First-principles data

Within LAK on r2SCAN geometries, an O atom (neighbours Ga at 1.82 Å (which has 4 O), Zn at 1.93 Å (4 O), In at 2.11 Å (4 O); 2.73 Å from the defect) at an O vacancy (charge +1; the missing O was bonded to 1 In and 3 Zn; nearest metals In at 1.8 Å, Zn at 2.2 Å, Zn at 2.4 Å, Zn at 2.5 Å and Ga at 3.5 Å) in a-InGaZnO4 (cooling rate 270 K/ps) (remark: a learned potential made the glass; it may ionize in a larger cell; this form is never the stable one in HSE06) is found to have a s contribution to the local spin moment in the PAW sphere of 0.009 electrons and a np↑ − np↓ within the atomic PAW sphere of 0.051 electrons.